First-principles data

Na2InPuI6 (R3); r2SCAN+rVV10; net magnetic moment: 0.50 μB per atom
Ca2Mg6In3 (P-62m); r2SCAN meta-GGA; field gradient Vzz (Ca): -0.08 ×10²¹ V/m²; field gradient's asymmetry (Ca): 0.00; quadrupole coupling size (Ca): 0.080 MHz; highest NQR line (Ca): 0.017 MHz; field gradient Vzz (In): 6.26 ×10²¹ V/m²; field gradient's asymmetry (In): 0.39
In2NpCl3F3 (Amm2); r2SCAN shifted to the HSE06 gap; calculated onset above band gap: 0.08 eV; onset of direct absorption at 10 per μm: 3.31 eV; direct absorption at 589 nm: 6.2 per μm; efficiency of an ideal solar cell 0.5 μm thick by direct absorption: 29.6 %
C12H13CsO9 (P-1); r2SCAN+rVV10; electrons per atom (filled shells, O 2p): 4.7; band centre from the valence band top (filled shells, O 2p): -3.85 eV
Ag3Sn2GeTe6 (C2/m); r2SCAN+rVV10; states at the Fermi level per eV per atom of its element (Te 5p): 0.29
Fe2CrAl (P4mm); r2SCAN meta-GGA; field gradient Vzz (Fe): -2.07 ×10²¹ V/m²; field gradient's asymmetry (Fe): 0.00; field gradient Vzz (Cr): -4.45 ×10²¹ V/m²; field gradient's asymmetry (Cr): 0.00; quadrupole coupling size (Cr): 16.2 MHz; highest NQR line (Cr): 8.08 MHz
V4Cr3Fe2 (P-3m1); r2SCAN meta-GGA; resistivity times mean free path along worst axis: 69.9 ×10⁻¹⁶ Ω m²
Bi6AmO12 (R-3); r2SCAN meta-GGA; effective density of valence states at 300 K: 2.3e+20 per cm³; distance to the next valence band of its spin: 0.00 eV; distance to the valence top of the other spin: 0.25 eV
LiErS2 (R-3m); r2SCAN meta-GGA; bulk modulus: 53 GPa
SrAs2S4 (P1); r2SCAN+rVV10; formation energy: -0.79 eV per atom
VW4Se10 (R3m); r2SCAN+rVV10; bulk over shear modulus: 1.49; longitudinal sound speed: 3.35 km/s; transverse sound speed: 2.00 km/s; mean sound speed: 2.21 km/s; Debye temperature: 240 K; minimum lattice thermal conductivity: 0.54 W/(m K)
Sn5SbTe4 (I4/m); r2SCAN+rVV10; elastic constant (C16): 18.5 GPa
Cs2PbCu2Cl6 (C2/m); r2SCAN shifted to the HSE06 gap with spin–orbit coupling; refractive index at 589 nm (at 4° from c): 1.94; refractive index at 589 nm (along b): 1.96; refractive index at 589 nm (nearly perpendicular to the bc plane): 2.03
ZrCo4Pt (F-43m); r2SCAN meta-GGA; magnetisation: 1.00 T; spin polarisation at Fermi level: -60 %
Zr5Ti (Amm2); r2SCAN meta-GGA; volume: 22.5 Å³ per atom
AgAlTeSe (Cc); r2SCAN+rVV10; hole mass (at 22° from the normal to the bc plane): 0.30 m_e; hole mass (along b): 0.94 m_e; hole mass (at 22° from c): 1.3 m_e
Sc5ZrIn4 (Pmmm); r2SCAN meta-GGA; magnetisation: 0.074 T; spin polarisation at Fermi level: 23 %
CeHPo (P-6m2); r2SCAN meta-GGA; electron mass (in the ab plane): 18 m_e; electron mass (along c): 6.5 m_e
HfV3B4 (Pmm2); r2SCAN meta-GGA; elastic constant (C11): 583 GPa; elastic constant (C12): 113 GPa; elastic constant (C13): 107 GPa; elastic constant (C22): 470 GPa; elastic constant (C23): 147 GPa; elastic constant (C33): 479 GPa
LiGd2Ru (Fm-3m), 99Ru nuclear gamma resonance (NGR) spectrum; r2SCAN meta-GGA; isomer shift against Ru metal (Ru): 0.15 mm/s; quadrupole coupling (Ru): 0.00 mm/s
Ba2SrHf2O7 (I4/mmm); r2SCAN meta-GGA; energy above hull: 36 meV/atom; cohesive energy: 6.71 eV/atom; density: 7.41 g/cm³; formation energy with spin-orbit coupling: -3.503 eV/atom
Y2Co5GaB2 (P4/mbm); r2SCAN meta-GGA; field gradient Vzz (Y): 14.9 ×10²¹ V/m²; field gradient's asymmetry (Y): 0.51; field gradient Vzz (Ga): 5.44 ×10²¹ V/m²; field gradient's asymmetry (Ga): 0.06; quadrupole coupling size (Ga): 22.5 MHz; highest NQR line (Ga): 11.3 MHz
Y2PdCu (P4/mmm); r2SCAN meta-GGA; nearest neighbours (Y–Cu): 3.01 Å; nearest neighbours (Y–Pd): 3.02 Å
La2RuAuIn (P2_1/m); r2SCAN meta-GGA; electrons per atom (filled shells, La 5d): 2.1; band centre from the Fermi level (filled shells, La 5d): -2.19 eV; electrons per atom (filled shells, La 4f): 0.2; band centre from the Fermi level (filled shells, La 4f): -1.61 eV; electrons per atom (filled shells, Ru 4d): 7.4; band centre from the Fermi level (filled shells, Ru 4d): -1.91 eV
LaY2Pd2AgIn3 (Amm2); r2SCAN meta-GGA; volume: 23.1 Å³ per atom
C4H20MnN2O10S2 (P-1); r2SCAN+U+rVV10; shear modulus: 12.1 GPa; Young's modulus: 31.8 GPa; Poisson ratio: 0.32; density: 1.91 g/cm³; hydrostatic bulk modulus: 22.6 GPa; universal anisotropy index: 3.9
La2FeRh3As4 (P-4m2); r2SCAN meta-GGA; resistivity times mean free path along worst axis: 89.2 ×10⁻¹⁶ Ω m²
InPa2Se6 (C2/m); r2SCAN+rVV10; nearest neighbours (In–Se): 2.62 Å; nearest neighbours (Pa–Se): 2.84 Å
Y2Pt4Al3Sn (P-4m2); r2SCAN meta-GGA; interband ε2 (3 eV): 9.5; interband ε2 (5 eV): 7.4
La2ONBr (C2/m); r2SCAN meta-GGA; electron density of states mass: 3.5 m_e; effective density of conduction states at 300 K: 1.7e+20 per cm³; distance to the next conduction band: 0.70 eV; hole mass: 2.2 m_e; hole density of states mass: 5.2 m_e; effective density of valence states at 300 K: 3e+20 per cm³
Mg6In2Al (P-62m); r2SCAN meta-GGA; elastic constant (C11): 83.9 GPa; elastic constant (C12): 34.7 GPa; elastic constant (C13): 33.5 GPa; elastic constant (C33): 64.1 GPa; elastic constant (C44): 18.4 GPa
beta-Y5Mg24; r2SCAN meta-GGA; electrons per atom (filled shells, Y 4d): 2.7; band centre from the Fermi level (filled shells, Y 4d): -1.22 eV